Computed values

Compound	Space group	Case	Method	Remark	Result
monoclinic V2WNbO8	P2/m, monoclinic	+1.5% uniaxial strain parallel to [100]	PBE	-	V/N 11.1 Å³/atom
tetragonal Sn3ZnO4	I4mm, tetragonal	-	MACE-MPA-0+D3(BJ) (machine-learned potential)	-	formation energy per atom -1.39 eV per atom
trigonal ZrTaN2	P3m1, trigonal	under 4.5 GPa pressure	optB88-vdW	-	density of states within about 0.2 eV of the Fermi energy 0.728 states/eV per atom; Fermi-surface average of v_F 2.875 10⁵ m/s
MgCdZn2S4	P3m1	-3% uniaxial strain along [0001]	PBE0@PBE	-	calculated minimum direct band gap 3.405 eV
orthorhombic OsNbO4	Cmmm, orthorhombic	-1% uniaxial strain parallel to [100]	MACE-MPA-0 (machine-learned potential)	-	V/N 11.6 Å³/atom
monoclinic Zn2CdMg3O6	Cm, monoclinic	-	PBEsol+U	doubtful	harmonic mean of the directional hole effective masses 1.279 m0
CoPt3Ge2Si2	Pm	-	PBE	-	formation energy per atom -0.53 eV per atom
RuCoNiSi6	P3m1	at 20 GPa	PBE	-	volume change -9.390 %
trigonal Al3N2P	P3m1, trigonal	-	r²SCAN	-	V/N 13.2 Å³/atom
w-AlN	-	+0.8% uniaxial strain parallel to [0001]	revPBE	-	average electron effective mass 0.29 m0
TiSiN2O	P21	+4.5% biaxial strain in the (001) plane, other dimensions held	r²SCAN	-	avg. in-plane stress (+ = tension) 12.79 GPa
cubic SnCsI3	Pm-3m, cubic	-	PBEsol	doubtful: the gap is so narrow that the bands may be crossed or inverted	calculated VBM–CBM gap 0.05 eV